the reaction N2H4* → NH2NH* + H* on Rh(211) precovered with 1.7 hfac per nm², 1.78 nm² cell, hfac: hexafluoroacetylacetonate / RPBE//rev-vdW-DF2 (remark: the layer has a lower arrangement that the search missed; the barrier may be too high, as the path starts above the reactants' lowest state; the layer rearranges into a higher form than its reference, and a lower one may exist; the search may have missed a lower arrangement of the layer; any barrier to entering the layer is left out) / energy of the transition state relative to the gas-phase reactant 0.25 eV
surface reaction SiCl4_ad → SiCl3_ad + Cl_ad on Si-terminated MoSi2(112) (tetragonal phase) in the presence of 6.5 coadsorbed Br per nm², 1.24 nm² cell / optB88-vdW//rev-vdW-DF2 (remark: the same calculation in rev-vdW-DF2 missed its lab check on clean surfaces' barriers; the layer has a lower arrangement that the search missed; the surface itself rearranges; the layer rearranges into a higher form than its reference, and a lower one may exist) / energy of the transition state relative to the gas-phase reactant 1.28 eV
HCOOH* dissociation to HCOO* and H* on the PhEt-covered Ru(10-15) surface (1.8 PhEt/nm²), 1.69 nm² cell, PhEt: ethylbenzene / rev-vdW-DF2 (remark: this method missed its lab check on clean surfaces' barriers; any barrier to entering the layer is left out) / energy of the transition state relative to the gas-phase reactant -0.76 eV
reaction MoCp2Cl2* → Mo(cyclo[CCHCHCHCH])CpCl2* + H* on Mo(110) precovered with 11.4 H per nm², 1.75 nm² cell / optB88-vdW//rev-vdW-DF2 (remark: the same calculation in rev-vdW-DF2 missed its lab check on clean surfaces' barriers; any barrier to entering the layer is left out) / energy of the transition state relative to the gas-phase reactant -1.28 eV
elementary step AlI3* → AlI2* + I* on the Al/Ni-terminated NiAl(110) surface precovered by 2.4 acac nm⁻², 1.64 nm² cell, acac: acetylacetonate / optB88-vdW//rev-vdW-DF2 (remark: the same calculation in rev-vdW-DF2 missed its lab check on clean surfaces' barriers; the saddle has no imaginary mode on a rigid slab; DFT didn't follow the whole path) / energy of the transition state relative to the gas-phase reactant -1.54 eV
reaction Ir(hfac)(CO)2* → Ir(CO)2* + hfac* on Ir(111) precovered with 7.4 Si per nm², 1.61 nm² cell, hfac: hexafluoroacetylacetonate / r2SCAN+rVV10//rev-vdW-DF2 (remark: the same calculation in rev-vdW-DF2 missed its lab check on clean surfaces' barriers; only an estimate, as no saddle converged) / energy of the transition state relative to the gas-phase reactant -3.00 eV
reaction Si2H6* → SiH3SiH2* + H* on Si-terminated IrSi(011) (axes b < a < c) precovered with 4.4 PF3 per nm², 1.57 nm² cell / r2SCAN+rVV10//rev-vdW-DF2 (remark: the same calculation in rev-vdW-DF2 missed its lab check on clean surfaces' barriers; the saddle has no imaginary mode on a rigid slab; any barrier to entering the layer is left out) / energy of the transition state relative to the gas-phase reactant -0.31 eV
reaction Al(CH3CH(CH2)CH3)3* → Al(CH3CH(CH2)CH3)2* + CH3CH(CH2)CH3* on Al-terminated RuAl(100) precovered with 1.9 CH3CH(CH2)CH3 per nm², 1.61 nm² cell / RPBE//rev-vdW-DF2 (remark: any barrier to entering the layer is left out) / energy of the transition state relative to the gas-phase reactant 1.73 eV